Calculated properties

* monoclinic ZrO2 [P21/c], Co on Zr's site, charge -2, spin 3/2, about C1 symmetry, nucleus: Zr with 7 O at 1.97 to 2.34 Å, 3.85 Å from the atom with the most spin: DFT-HSE06 (remark: hardly checked against measurements for such a metal; the isotropic part lacks core polarization) anisotropic component (A∥ − A_iso)/2 of the ⁹¹Zr hyperfine tensor -0.25 MHz
* HZO [Pc], defect pair of oxygen-site nitrogen and hafnium-site gallium, polar orthorhombic phase, Hf and Zr in alternate (001) planes, charge -1, spin 1/2, on the O site with 2 Hf and 1 Zr at a mean 2.11 Å, about C1 symmetry, nucleus: Zr with 6 O at 2.02 to 2.31 Å and 1 N at 2.25 Å, 2.25 Å from the atom with the most spin: r²SCAN on HSE06 geometries (remark: this charge is never the stable one; the isotropic part lacks core polarization; in a test radical the isotropic part was over 25% off the all-electron value) anisotropic component (A∥ − A_iso)/2 of the ⁹¹Zr hyperfine tensor -0.75 MHz